Computed values

Q: What does PBEsol give for B segregated at the Σ3 (111)[1-10] symmetric tilt grain boundary in fcc Ir (one solute atom per 0.77 nm²) (remark: only its sign in r2SCAN was checked against measurements)?
A: The solute-induced change in the work of separation per solute atom in the Rice-Wang model, solute staying where cleavage leaves it (negative = embrittling) is -0.54 eV.

Q: What does r2SCAN+rVV10 give for the band of the skeletal bend at N bonded to two C and Hf (mixed with the torsion of CH3 bonded to N; Hf-N stretch of N bonded to two C and Hf; one mode per cell) at the reacting site after the step O-Hf(C5H5)(NMe2)2* → O-HfH(C5H5)(NMe2)* + MeN=CH2 (earlier: HfCp(NMe2)3 binds at O-H and loses NMe2 as HNMe2) on OH-terminated α-cristobalite SiO2(101) with 4.9 single Si-OH groups per nm² (1.6 nm² cell) (remark: not checked against measurements; the product may have lower forms)?
A: The IR intensity per cell with the field normal to the surface is 1.2 km/mol.

Task: estimate the B2GP-PLYP-D3(BJ)//ωB97X-D3(BJ) result for the gas-phase electron-impact dissociative ionization e + IrH(PF3)3 → IrH(PF3)2⁺ + PF3 + 2e (remark: not checked against measurements).
Answer: 0 K thermochemical threshold energy 10.46 eV

Task: estimate the r2SCAN result for an O atom (bonded to 2 In and 1 Zn at 1.97 to 2.15 Å) in amorphous multicomponent oxide with In, Ga and Zn cations in a mole ratio of 1:3:6 (defect-free, quenched sample 4) (remark: such values missed their lab check; a learned potential made the glass).
Answer: oxygen-17 quadrupolar coupling C_Q -2.85 MHz and quadrupole asymmetry parameter η 0.63

Q: What does r2SCAN molecular dynamics give for one impact of a neutral 5 eV H atom on clean (110)-oriented tungsten surface (incident along the normal, aimed at a point 0.1 Å from the highest W atom, on a line that passes 0.10 Å from W at the top and 1.48 Å from W 2.1 Å below the top, slab at 0 K, depths below the host's highest atom, negative above it) (remark: one trajectory, not a mean; leaves out the loss to the electrons, which may be larger)?
A: The projectile dNN (t = 0.3 fs) is 2.86 angstrom, the projectile dNN (t = 2.2 fs) is 2.23 angstrom, the projectile dNN (t = 3.9 fs) is 1.59 angstrom, the projectile dNN (t = 5.9 fs) is 1.09 angstrom, the projectile dNN (t = 6.8 fs) is 1.23 angstrom and the projectile dNN (t = 8.7 fs) is 1.89 angstrom.

Q: What does B2GP-PLYP-D3(BJ)//ωB97X-D3(BJ) give for the gas-phase dissociative electron attachment e⁻ + HfCpMe → HfCp + CH3⁻ (remark: not checked against measurements; spin-contaminated)?
A: The 0 K thermochemical threshold energy is 3.13 eV.

Q: What does RPBE//r2SCAN+rVV10 give for the etch step *HfF2 + HF(g) → *HfF2-F + H (on 1 O) (HF splitting its H-F bond; once the site has reacted with 2 HF) on clean (001) facet of m-HfO2 (1.06 nm² cell) (remark: not checked against measurements; other bonds change too; the surface is metastable, as it has a lower form)?
A: The E_product − E_reactants for the same dissociation (reactants separated, product the lowest in energy found and possibly bonded otherwise than written) is -0.83 eV.

Q: What does r2SCAN+rVV10//rev-vdW-DF2 give for SiI3OC(CH3)(CHC(CH3)(O))* → acac* + SiI3* on the Si-terminated CoSi2(111) surface (acac: acetylacetonate) (remark: the same calculation in rev-vdW-DF2 missed its lab check; a lower, chelated state may have been missed; only an estimate, as no saddle converged)?
A: The activation barrier relative to the adsorbed reactant is 0.75 eV.

Q: What does B2GP-PLYP-D3(BJ)//ωB97X-D3(BJ) give for the gas-phase electron-impact dissociative ionization e + CoF(NH2) → CoF⁺ + NH2 + 2e (remark: not checked against measurements)?
A: The 0 K thermochemical threshold energy is 12.15 eV.

Q: What does r2SCAN+rVV10 give for the reaction Hf* + F* + Hacac(g) → Hf(acac)* + HF(g) at a top Hf atom (originally bonded to 6 F) on amorphous-phase HfF4 (1.39 nm² cell) (remark: not checked against measurements; one site of one small amorphous model)?
A: The reaction energy of ligand uptake is -0.92 eV.

Q: What does optB88-vdW//rev-vdW-DF2 give for the reaction Mo((CH3)3CN)2Cl2(g) + CH3CH2OH(g) → Mo(s) + 2 CH3C(CH3)NH(g) + CH3CHO(g) + C2H4(g) + 2 HCl(g) (remark: this method missed its lab check, putting depositions too far uphill)?
A: The electronic energy change of the reaction, ΔE is 4.35 eV, the ΔG_rxn (200 °C, each gas at 1 bar) is 0.88 eV, the ΔG_rxn (300 °C, each gas at 1 bar) is 0.25 eV and the ΔG_rxn (400 °C, each gas at 1 bar) is -0.37 eV.

Q: What does LAK on r2SCAN geometries give for a Zn atom (neighbours O at 1.97, 1.98 and 1.99 Å; nearest metal Ga at 2.89 Å; 1.79 Å from the defect) at an O vacancy holding one H (charge 0; as H on metal; the missing O was bonded to 1 Ga and 2 Zn; nearest metals Ga at 1.7 Å, Zn at 1.8 Å, Zn at 1.8 Å, In at 3.1 Å and Zn at 3.5 Å) in amorphous InGaZnO4 with a low mass density of 5.24 g cm⁻³ (remark: a learned potential made the glass; it may ionize in a larger cell; this form is never the stable one in HSE06)?
A: The s-channel spin population in the atom's projector augmented-wave sphere is 0.064 electrons, the α minus β p-electron population in the atom's PAW sphere is 0.048 electrons and the nd↑ − nd↓ in the atom's PAW sphere is 0.001 electrons.